First-principles data

Sc<sub>3</sub>Ir<sub>2</sub>Cu (P4/mmm, no. 123), (110) surface plane, 8.9 Å film / r2SCAN+D3(BJ)+SOC / work function: 3.9 eV
TiW<sub>4</sub> (I4/m, no. 87), (110) surface plane, 10.0 Å film / mBEEF / work function: 4.1 eV
TaW<sub>3</sub> (Immm, no. 71), (010) surface plane, 9.0 Å film / hybrid DFT (HSE06) / work function: 4.8 eV
Mn<sub>2</sub>TiS<sub>4</sub> (Cm, no. 8), (010) surface plane, 8.0 Å film / GAM (remark: doubtful) / work function: 5.0 eV
Mo<sub>5</sub>Ir<sub>4</sub>Ni (P4/mmm, no. 123), (110) surface plane, 7.7 Å film / DFT (r2SCAN) / work function: 4.6 eV
Sc<sub>2</sub>RhPd (P4/mmm, no. 123), (110) surface plane, 4.5 Å film / vdW-DF-cx / work function: 3.1 eV
NiSn<sub>2</sub> (Pnma, no. 62), (010) surface plane, 8.0 Å film / DFT (PBEsol) / work function: 4.4 eV
FeCoPtNi (I-4m2, no. 119), (100) surface plane, 3.7 Å film / DFT (PBEsol) / work function: 4.9 eV